Simulation summary

compound  space group  theory  result
monoclinic IrY2GeSi  C2/m, No. 12  DFT (r2SCAN)  nearest neighbours (Ir–Si) 2.40 Å; nearest neighbours (Ir–Ge) 2.66 Å; nearest neighbours (Y–Ge) 2.88 Å; nearest neighbours (Y–Si) 2.91 Å
monoclinic BaCoSe2O6  C2/c, No. 15  r²SCAN+U  nearest neighbours (Se–O) 1.67 Å; nearest neighbours (Co–O) 1.98 Å; nearest neighbours (Ba–O) 2.73 Å
GeSi  P21  DFT (r2SCAN)  nearest neighbours (Si–Si) 2.35 Å; nearest neighbours (Ge–Si) 2.39 Å
rhombohedral GaNi2Ba  R-3m, No. 166  DFT (r2SCAN)  nearest neighbours (Ni–Ga) 2.43 Å; nearest neighbours (Ba–Ni) 3.01 Å
Ba2AuP  R3m  r²SCAN+rVV10  nearest neighbours (Ba–P) 3.15 Å; nearest neighbours (Ba–Au) 3.44 Å
Ba2HoOsO6  Fm-3m  DFT (r2SCAN)  nearest neighbours (Os–O) 1.97 Å; nearest neighbours (Ho–O) 2.21 Å; nearest neighbours (Ba–O) 2.95 Å
Mn3NiAs2  Pmc21  DFT (r2SCAN)  nearest neighbours (Ni–As) 2.38 Å; nearest neighbours (Mn–As) 2.43 Å
tetragonal CoCeGe3  I4mm, No. 107  DFT (r2SCAN)  nearest neighbours (Co–Ge) 2.28 Å; nearest neighbours (Ce–Ge) 3.11 Å
hexagonal Ni4DyB  P6/mmm, No. 191  DFT (r2SCAN)  nearest neighbours (Ni–B) 2.02 Å; nearest neighbours (Ni–Ni) 2.46 Å; nearest neighbours (Dy–B) 2.85 Å; nearest neighbours (Dy–Ni) 2.85 Å
tetragonal Rh2Y3  P4/mbm, No. 127  DFT (r2SCAN)  nearest neighbours (Y–Rh) 2.92 Å
LaTeBr  Pnma  r²SCAN+rVV10  nearest neighbours (La–Br) 3.11 Å; nearest neighbours (La–Te) 3.32 Å
monoclinic PdTlTe  C2/m, No. 12  r²SCAN+rVV10  nearest neighbours (Pd–Te) 2.62 Å; nearest neighbours (Tl–Pd) 2.87 Å
monoclinic Zn3PdMg  P21/m, No. 11  DFT (r2SCAN)  nearest neighbours (Zn–Zn) 2.48 Å; nearest neighbours (Pd–Zn) 2.51 Å; nearest neighbours (Mg–Pd) 2.76 Å
triclinic potassium hydrogen selenite  P-1, No. 2  DFT (r2SCAN)  nearest neighbours (H–O) 1.00 Å; nearest neighbours (Se–O) 1.66 Å; nearest neighbours (K–O) 2.77 Å
Hf2Sb3Te  Cm  r²SCAN+rVV10  nearest neighbours (Sb–Sb) 2.87 Å; nearest neighbours (Hf–Sb) 2.96 Å; nearest neighbours (Hf–Te) 2.99 Å
trigonal CrAgRbBr6  P312, No. 149  r²SCAN+U+rVV10  nearest neighbours (Cr–Br) 2.51 Å; nearest neighbours (Ag–Br) 2.73 Å; nearest neighbours (Rb–Br) 3.36 Å
Co2Ni5Pd2  C2/m  DFT (r2SCAN)  nearest neighbours (Ni–Ni) 2.43 Å; nearest neighbours (Co–Ni) 2.47 Å; nearest neighbours (Ni–Pd) 2.51 Å
monoclinic Ba3Si3ON5Cl  Cc, No. 9  DFT (r2SCAN)  nearest neighbours (Si–N) 1.70 Å; nearest neighbours (Si–O) 1.74 Å; nearest neighbours (Ba–N) 2.76 Å; nearest neighbours (Ba–Cl) 2.96 Å
orthorhombic Sn2Ba5Sb6  Pbam, No. 55  r²SCAN+rVV10  nearest neighbours (Sn–Sb) 2.85 Å; nearest neighbours (Ba–Sb) 3.45 Å
monoclinic TbEuLiS3  C2/m, No. 12  DFT (r2SCAN)  nearest neighbours (Li–S) 2.47 Å; nearest neighbours (Tb–S) 2.72 Å; nearest neighbours (Eu–S) 2.94 Å
monoclinic RhCu2BaF8  C2/m, No. 12  DFT (r2SCAN)  nearest neighbours (Cu–F) 1.88 Å; nearest neighbours (Rh–F) 1.98 Å; nearest neighbours (Ba–F) 2.68 Å
tetragonal Pd3Tl4Cl10  I-42d, No. 122  r²SCAN+rVV10  nearest neighbours (Pd–Cl) 2.30 Å; nearest neighbours (Tl–Cl) 3.12 Å
tetragonal ZnYGe2  I4/mmm, No. 139  DFT (r2SCAN)  nearest neighbours (Zn–Ge) 2.59 Å; nearest neighbours (Ge–Ge) 2.83 Å; nearest neighbours (Y–Ge) 2.98 Å
Ba2CoCl6  P21/c  r²SCAN+U+rVV10  nearest neighbours (Co–Cl) 2.36 Å; nearest neighbours (Ba–Cl) 3.10 Å